HSE gives an Y substitutional on Hf complexed with an O-site vacancy in ordered Hf0.5Zr0.5O2 (Pc, No. 7) (polar orthorhombic phase, Hf and Zr in alternate (001) planes, charge 0, spin 1/2, on the O site with 2 Hf and 1 Zr at a mean 2.11 Å, about C1 symmetry, nucleus: Zr with 6 O at 2.03 to 2.22 Å, with the most spin) (remark: the isotropic part is numerically unsure by about 3 MHz; the isotropic part lacks core polarization) a principal ⁹¹Zr hyperfine value (smallest in size) of -65.8 MHz, a principal ⁹¹Zr hyperfine value (middle in size) of -70.4 MHz and a principal ⁹¹Zr hyperfine value (largest in size) of -107 MHz.
HSE gives a Pt substitutional on Zr in monoclinic zirconium(IV) oxide (P21/c, No. 14) (charge +2, spin 1, about C1 symmetry, nucleus: Zr with 7 O at 2.05 to 2.28 Å, 3.72 Å from the atom with the most spin) (remark: hardly checked against measurements for such a metal; a lower, rearranged state exists; the isotropic part is numerically unsure by about 3 MHz; the isotropic part lacks core polarization) a principal ⁹¹Zr hyperfine value (smallest in size) of -4.94 MHz, a principal ⁹¹Zr hyperfine value (middle in size) of -5.22 MHz and a principal ⁹¹Zr hyperfine value (largest in size) of -8.51 MHz.
HSE gives an Y substitutional on La complexed with a Zr substitutional on La in hexagonal lanthanum sesquioxide (P-3m1, No. 164) (charge 0, spin 1/2, about Cs symmetry, nucleus: Zr with 5 O at 2.06 to 2.13 Å, part of the defect and with the most spin) (remark: this charge is never the stable one; the isotropic part is numerically unsure by about 3 MHz; the isotropic part lacks core polarization) a principal ⁹¹Zr hyperfine value (smallest in size) of 6.84 MHz, a principal ⁹¹Zr hyperfine value (middle in size) of 7.21 MHz and a principal ⁹¹Zr hyperfine value (largest in size) of -14.3 MHz.
HSE gives Zn on Al's site next to Zr on Al's site in wurtzite AlN (P63mc) (charge +1, spin 1/2, about Cs symmetry, nucleus: Zr with 5 N at 2.03 to 2.93 Å, part of the defect, 4.98 Å from the atom with the most spin) (remark: the isotropic part is numerically unsure by about 3 MHz; the isotropic part lacks core polarization) a principal ⁹¹Zr hyperfine value (smallest in size) of -8.40 MHz, a principal ⁹¹Zr hyperfine value (middle in size) of -8.50 MHz and a principal ⁹¹Zr hyperfine value (largest in size) of -12.1 MHz.
HSE predicts that a La substitutional on Zr complexed with a La substitutional on Zr in zircon-type ZrSiO4 (charge +2, spin 2, about C2 symmetry, nucleus: Zr with 8 O at 2.05 to 2.30 Å, 2.11 Å from the atom with the most spin, mean of 2 alike) (remark: the defect's images may have set the spin's place; the isotropic part is numerically unsure by about 3 MHz; the isotropic part lacks core polarization) has a principal ⁹¹Zr hyperfine value (smallest in size) of 3.16 MHz, a principal ⁹¹Zr hyperfine value (middle in size) of 3.36 MHz and a principal ⁹¹Zr hyperfine value (largest in size) of 3.65 MHz.
HSE predicts that Y on Hf's site next to Zr on Hf's site in monoclinic HfO2 (P21/c) (charge 0, spin 1/2, about C1 symmetry, nucleus: Zr with 7 O at 1.99 to 2.26 Å, part of the defect, 3.72 Å from the atom with the most spin) (remark: the isotropic part is numerically unsure by about 3 MHz; the isotropic part lacks core polarization) has a principal ⁹¹Zr hyperfine value (smallest in size) of 0.19 MHz, a principal ⁹¹Zr hyperfine value (middle in size) of 0.57 MHz and a principal ⁹¹Zr hyperfine value (largest in size) of 0.61 MHz.